Computed values

ZnGa2Se2S2 (C2) by PBEsol → energy of formation -0.68 eV per atom